Simulation summary

At the r²SCAN+rVV10 level, CsBaBi (F4̄3m) shows an E_f of -0.69 eV atom⁻¹.

At the r²SCAN+rVV10 level, SnSb₂Te₃ (P3m1) shows an E_f of -0.16 eV atom⁻¹.

At the r²SCAN+U+rVV10 level, Ruddlesden–Popper Sr₄Ti₃O₁₀ shows an E_f of -3.45 eV atom⁻¹.

According to PBEsol, Nb₃AlC₂ (P6₃/mmc) has an E_f of -0.62 eV atom⁻¹.

At the r²SCAN+rVV10 level, CaAuSb (P6₃/mmc) shows an E_f of -0.90 eV atom⁻¹.

At the r2SCAN level, CaAg4Al2 (I4/mmm) shows an E_f of -0.22 eV atom⁻¹.

According to r²SCAN+U+rVV10, Bi₁₇W₃O₃₄ (P1) has an E_f of -1.55 eV atom⁻¹.

According to r2SCAN, Mg₂Te₃O₈ (C2/c) has an E_f of -1.74 eV atom⁻¹.

According to r²SCAN+U+rVV10, ScCrO3 (Pnma) has an E_f of -3.16 eV atom⁻¹.

At the r2SCAN level, YPt₃Ge (P4mm) shows an E_f of -0.98 eV atom⁻¹.

According to r2SCAN, AlTa3O9 (C2/c) has an E_f of -2.94 eV atom⁻¹.

According to r2SCAN, Mg₇In₅ (P4/mmm) has an E_f of -0.12 eV atom⁻¹.

According to r²SCAN+U, Li₂MnO₂ (P3̄m1) has an E_f of -2.00 eV atom⁻¹.

According to r²SCAN+rVV10, YFeH4 (Cmcm) has an E_f of -0.47 eV atom⁻¹.

At the r²SCAN+U level, Cu₁₁Mn₁₃O₃₂ (R3) shows an E_f of -1.50 eV atom⁻¹.

At the r²SCAN+rVV10 level, Cu₂MgSiS₄ (I4̄2m) shows an E_f of -0.85 eV atom⁻¹.